Computed values

[r²SCAN] BiPtSbO6 (P-31c): gap slope with pressure = -2.5 meV/GPa, computed gap slope with log volume = 0.37 eV, hydrostatic bulk modulus = 147 GPa
[r²SCAN] BaPtSbO6 (P312): states at Fermi level with spin-orbit coupling = 0.12 per eV per atom
[r2SCAN+rVV10] C28H28N2O8 (P-1): electrons per atom (filled shells, N 2p) = 3.5, band centre from the valence band top (filled shells, N 2p) = -3.34 eV
[r²SCAN] NbV2B4 (Immm): states at the Fermi level per eV per atom of its element (Nb 4d) = 0.48, states at the Fermi level per eV per atom of its element (V 3d) = 0.90, states at the Fermi level per eV per atom of its element (B 2p) = 0.063
[r2SCAN+rVV10] Zr6CBr12 (R-3): electron density of states mass = 5.0 m_e, effective density of conduction states at 300 K = 2.8e+20 per cm³, distance to the next conduction band = 0.05 eV, hole mass = 2.4 m_e, hole density of states mass = 6.8 m_e, effective density of valence states at 300 K = 4.5e+20 per cm³
[r²SCAN] BiCuOS (C2221): energy above hull = 86 meV/atom, cohesive energy = 3.67 eV/atom, density = 6.94 g/cm³, formation energy with spin-orbit coupling = -0.564 eV/atom
[r²SCAN] BaSc2Ni9 (R-3m): net magnetic moment = 0.17 μB/atom
[HSE] Pd8Au2Te (Immm): computed band gap with spin-orbit coupling = 0.00 eV
[r²SCAN] Co4Ni7Cu (P-3m1): magnetisation = 1.13 T, spin polarisation at Fermi level = -70 %
[r²SCAN] Rh6In5Al (Cmmm): permittivity at 633 nm (ε1) = 1.3, permittivity at 633 nm (ε2) = 17
[r²SCAN] Y8NiZn2 (C2/m): nearest neighbours (Y–Zn) = 2.83 Å, nearest neighbours (Y–Ni) = 2.92 Å
[r2SCAN+rVV10 shifted to the HSE06 gap] C14H12CoF2O6 (P2_1/c): refractive index at long wavelengths = 1.66, electronic permittivity = 2.75, refractive index at 589 nm = 1.68, birefringence at long wavelengths = 0.317, birefringence at 589 nm = 0.342, Abbe number = 38
[r²SCAN] BaNi10P6 (Cmce): electrons per atom (filled shells, Ba 5p) = 6.0, band centre from the Fermi level (filled shells, Ba 5p) = -13.19 eV, electrons per atom (filled shells, Ni 3d) = 8.9, band centre from the Fermi level (filled shells, Ni 3d) = -2.49 eV, electrons per atom (filled shells, P 3p) = 3.9, band centre from the Fermi level (filled shells, P 3p) = -5.02 eV
[r2SCAN+U+rVV10] α-FeC2O4·2H2O: largest spin moment within a sphere = 3.50 μB
[r²SCAN] RbK2PuF6 (P2_1/c): computed band gap = 1.31 eV
[r²SCAN] BaGa2O4 (Cc): hole mass (at 15° from c) = 4.0 m_e, hole mass (along b) = 9.6 m_e, hole mass (at 15° from the normal to the bc plane) = 14 m_e
[r²SCAN] Co3Al (P4/mmm): magnetisation = 1.24 T, spin polarisation at Fermi level = -34 %
[r2SCAN+rVV10] La2InSe (Cmcm) (remark: metallic, and in good metals electrons carry most of the heat): bulk over shear modulus = 2.17, longitudinal sound speed = 3.92 km/s, transverse sound speed = 2.09 km/s, mean sound speed = 2.34 km/s, Debye temperature = 223 K, minimum lattice thermal conductivity = 0.46 W/(m K)
[r²SCAN] Mg8Pd (I4/mmm): states at the Fermi level per eV per atom of its element (Pd 4d) = 0.10
[r2SCAN+U] NbV2O6 (P1): Neel temperature = 49 K, mean field temperature = 115 K, Curie Weiss temperature = 18 K, magnon bandwidth = 62 meV, fastest magnon speed = 3.5 km/s, slowest magnon speed = 1.1 km/s
[r²SCAN] NaCePu2S4 (P2/m): mean Bader basin volume (Na) = 9.0 Å³, mean Bader basin volume (Ce) = 21.1 Å³, mean Bader basin volume (Pu) = 21.4 Å³, mean Bader basin volume (S) = 28.8 Å³
[r²SCAN] MgZn17In (R3m): electrons per atom (filled shells, Zn 3d) = 10, band centre from the Fermi level (filled shells, Zn 3d) = -7.95 eV, electrons per atom (filled shells, In 5s) = 1.7, band centre from the Fermi level (filled shells, In 5s) = -5.62 eV, electrons per atom (filled shells, In 5p) = 3.2, band centre from the Fermi level (filled shells, In 5p) = -3.62 eV
[r²SCAN] NaAgBi2S4 (I-4m2): energy above hull = 34 meV/atom, cohesive energy = 3.11 eV/atom, density = 6.14 g/cm³, formation energy with spin-orbit coupling = -0.486 eV/atom
[r²SCAN] CuMo3O10·H2O (Pnma): distance to the next valence band of its spin = 0.00 eV
[r²SCAN] CaMg2Ni2 (I4/mmm): resistivity times mean free path along worst axis = 17.9 ×10⁻¹⁶ Ω m²
[r2SCAN+rVV10] BaBi2Se4 (Cmcm): energy above hull = 39 meV/atom, cohesive energy = 3.59 eV/atom, density = 6.77 g/cm³, formation energy with spin-orbit coupling = -0.918 eV/atom
[r²SCAN] Sc8CO3N4 (R-3m): permittivity at 633 nm (ε1) = 3.4, permittivity at 633 nm (ε2) = 1.6
[r²SCAN] Ca3Ta4O12F2 (R-3m): mean electron effective mass = 0.91 m_e
[r²SCAN] SrP3N6H (P2_1/c): electrons per atom (filled shells, P 3p) = 1.5, band centre from the valence band top (filled shells, P 3p) = -6.79 eV, electrons per atom (filled shells, N 2p) = 4.5, band centre from the valence band top (filled shells, N 2p) = -3.47 eV, electrons per atom (filled shells, H 1s) = 0.4, band centre from the valence band top (filled shells, H 1s) = -7.49 eV
[r2SCAN+rVV10] AgBiAuTe3 (P2_1/m): states at the Fermi level = 0.43 per eV per atom
[r2SCAN+rVV10] C8H20S2Si2 (P-1): mean electron effective mass = 4.10 m_e
[r²SCAN] Ba8Ca3 (C2/m) (remark: metallic, and in good metals electrons carry most of the heat): bulk over shear modulus = 1.64, longitudinal sound speed = 2.35 km/s, transverse sound speed = 1.36 km/s, mean sound speed = 1.51 km/s, Debye temperature = 116 K, minimum lattice thermal conductivity = 0.19 W/(m K)